{"compound": "delafossite CuAlO2", "space_group": "R-3m", "system": "temperature: 300, grain: 20", "expt.": "thermal conductivity = 3.5 W/(m K) (delafossite, 298 K, bulk material)", "method": "Boltzmann equation in r2SCAN", "r2SCAN BTE lattice thermal conductivity at 300 K, averaged over x, y and z [W/m-K]": 62.88}
{"compound": "monoclinic Rb4Cd5O7 (rubidium cadmium oxide)", "space_group": "C2/c, #15", "system": "temperature: 300", "method": "Boltzmann equation in r2SCAN", "r2SCAN BTE lattice thermal conductivity at 300 K, averaged over x, y and z [W/m-K]": 0.93, "300 K lattice thermal conductivity (LTC) in the lowest-κ direction from r2SCAN Boltzmann transport calculations [W/m-K]": 0.88, "ratio of maximum to minimum directional lattice thermal conductivity at 300 K from the Boltzmann transport equation with the r2SCAN functional": 1.15, "mean phonon Γ/ω (r2SCAN, 300 K) [%]": 5.4, "wave-like tunneling fraction of the lattice thermal conductivity at 300 K calculated with r2SCAN [%]": 40}
{"compound": "hexagonal Sr2UN3Cl", "space_group": "P-6m2, #187", "system": "temperature: 300", "method": "Boltzmann equation in r2SCAN", "r2SCAN BTE lattice thermal conductivity at 300 K, averaged over x, y and z [W/m-K]": 5.10, "r2SCAN phonon thermal conductivity κph in the direction of poorest heat conduction at 300 K [W/m-K]": 2.18, "r2SCAN anisotropy ratio (max/min) of the lattice thermal conductivity κL at 300 K": 3.0, "mean phonon Γ/ω (r2SCAN, 300 K) [%]": 1.7, "r2SCAN BTE coherent share of κ_lat at 300 K [%]": 2}
{"compound": "rhombohedral YAuO2 (yttrium gold oxide)", "space_group": "R-3m, #166", "system": "temperature: 300, grain: 20", "method": "Boltzmann equation in r2SCAN", "r2SCAN BTE lattice thermal conductivity at 300 K, averaged over x, y and z [W/m-K]": 5.39, "300 K lattice thermal conductivity (LTC) in the lowest-κ direction from r2SCAN Boltzmann transport calculations [W/m-K]": 4.08, "ratio of maximum to minimum directional lattice thermal conductivity at 300 K from the Boltzmann transport equation with the r2SCAN functional": 1.48, "r2SCAN Boltzmann-equation mean phonon linewidth relative to frequency at 300 K [%]": 6.2, "r2SCAN BTE coherent share of κ_lat at 300 K [%]": 3, "lattice thermal conductivity κL at 300 K with 20 nm grains (r2SCAN) [W/m-K]": 3.2}
{"compound": "orthorhombic Na2TaNbS4 (sodium tantalum niobium sulfide)", "space_group": "Pmma, #51", "method": "Boltzmann equation in r2SCAN", "r2SCAN BTE lattice thermal conductivity at 300 K, averaged over x, y and z [W/m-K]": 12.69}
{"compound": "LiThCuP2", "space_group": "P-3m1", "system": "temperature: 300", "method": "Boltzmann equation in r2SCAN", "r2SCAN BTE lattice thermal conductivity at 300 K, averaged over x, y and z [W/m-K]": 3.92}
{"compound": "tetragonal La2ZnO2Te2", "space_group": "P-4m2, #115", "system": "temperature: 300, grain: 20", "method": "Boltzmann equation in r2SCAN", "r2SCAN BTE lattice thermal conductivity at 300 K, averaged over x, y and z [W/m-K]": 4.98, "300 K lattice thermal conductivity (LTC) in the lowest-κ direction from r2SCAN Boltzmann transport calculations [W/m-K]": 2.66, "ratio of maximum to minimum directional lattice thermal conductivity at 300 K from the Boltzmann transport equation with the r2SCAN functional": 2.31, "r2SCAN Boltzmann-equation mean phonon linewidth relative to frequency at 300 K [%]": 1.8, "r2SCAN BTE coherent share of κ_lat at 300 K [%]": 2, "lattice thermal conductivity κL at 300 K with 20 nm grains (r2SCAN) [W/m-K]": 2.3}
{"compound": "orthorhombic Li2GeWN4", "space_group": "Pmn21, #31", "system": "temperature: 300", "method": "Boltzmann equation in r2SCAN", "r2SCAN BTE lattice thermal conductivity at 300 K, averaged over x, y and z [W/m-K]": 24.32}
{"compound": "monoclinic RbZnSb2 (rubidium zinc antimonide)", "space_group": "P21/c, #14", "system": "temperature: 300", "method": "Boltzmann equation in r2SCAN", "r2SCAN BTE lattice thermal conductivity at 300 K, averaged over x, y and z [W/m-K]": 0.28, "300 K lattice thermal conductivity (LTC) in the lowest-κ direction from r2SCAN Boltzmann transport calculations [W/m-K]": 0.17, "ratio of maximum to minimum directional lattice thermal conductivity at 300 K from the Boltzmann transport equation with the r2SCAN functional": 2.46}
{"compound": "SrSn2Se4", "space_group": "Ama2", "system": "temperature: 300", "method": "Boltzmann equation in r2SCAN+rVV10", "r2SCAN BTE lattice thermal conductivity at 300 K, averaged over x, y and z [W/m-K]": 0.42}
{"compound": "1T-hafnium(IV) selenide", "method": "Boltzmann equation in r2SCAN+D4", "r2SCAN BTE lattice thermal conductivity at 300 K, averaged over x, y and z [W/m-K]": 8.19}
{"compound": "CsTmS2", "space_group": "P63/mmc", "system": "temperature: 300", "method": "Boltzmann equation in r2SCAN", "r2SCAN BTE lattice thermal conductivity at 300 K, averaged over x, y and z [W/m-K]": 3.90, "r2SCAN phonon thermal conductivity κph in the direction of poorest heat conduction at 300 K [W/m-K]": 2.52, "r2SCAN anisotropy ratio (max/min) of the lattice thermal conductivity κL at 300 K": 1.8, "mean phonon Γ/ω (r2SCAN, 300 K) [%]": 1.8, "r2SCAN BTE coherent share of κ_lat at 300 K [%]": 2}
{"compound": "trigonal HfZrN2Se", "space_group": "P-3m1, #164", "system": "temperature: 300", "method": "Boltzmann equation in r2SCAN", "r2SCAN BTE lattice thermal conductivity at 300 K, averaged over x, y and z [W/m-K]": 12.78, "mean phonon Γ/ω (r2SCAN, 300 K) [%]": 0.7, "r2SCAN BTE coherent share of κ_lat at 300 K [%]": 2}
{"compound": "Ga2SiAs2", "space_group": "Imm2", "system": "temperature: 300, grain: 50", "method": "Boltzmann equation in r2SCAN", "r2SCAN BTE lattice thermal conductivity at 300 K, averaged over x, y and z [W/m-K]": 27.01, "300 K lattice thermal conductivity (LTC) in the lowest-κ direction from r2SCAN Boltzmann transport calculations [W/m-K]": 22.86, "ratio of maximum to minimum directional lattice thermal conductivity at 300 K from the Boltzmann transport equation with the r2SCAN functional": 1.44, "r2SCAN Boltzmann-equation mean phonon linewidth relative to frequency at 300 K [%]": 0.4, "r2SCAN BTE coherent share of κ_lat at 300 K [%]": 1, "lattice thermal conductivity κL at 300 K with 50 nm grains (r2SCAN) [W/m-K]": 7.1}
{"compound": "tetragonal SmSF", "space_group": "P4/nmm, #129", "system": "temperature: 300", "method": "Boltzmann equation in r2SCAN", "r2SCAN BTE lattice thermal conductivity at 300 K, averaged over x, y and z [W/m-K]": 5.48, "r2SCAN phonon thermal conductivity κph in the direction of poorest heat conduction at 300 K [W/m-K]": 4.83, "r2SCAN anisotropy ratio (max/min) of the lattice thermal conductivity κL at 300 K": 1.2, "mean phonon Γ/ω (r2SCAN, 300 K) [%]": 2.2, "r2SCAN BTE coherent share of κ_lat at 300 K [%]": 3}
{"compound": "LiHgAlF6", "space_group": "P-31c", "system": "temperature: 300", "method": "Boltzmann equation in r2SCAN", "r2SCAN BTE lattice thermal conductivity at 300 K, averaged over x, y and z [W/m-K]": 2.89}